{"formula": "2H-molybdenum ditelluride", "case": "Mo-site Pd (Pd_Mo)", "xc": "DD-RSH-CAM", "remark": "this charge state isn't settled", "nearest-neighbour Pd–Te distance, charge state +2 [angstrom]": 2.67, "off-center distance of the Pd dopant, charge state +2 [angstrom]": 0.30, "nearest-neighbour Pd–Te distance, charge state +1 [angstrom]": 2.67, "off-center distance of the Pd dopant, charge state +1 [angstrom]": 0.28, "nearest-neighbour Pd–Te distance, charge state 0 [angstrom]": 2.68, "off-center distance of the Pd dopant, charge state 0 [angstrom]": 0.02}